With PBEsol, we obtain for InPbSb [Cm, #8] a mean first-shell distance at the Pb site of 3.330 Å.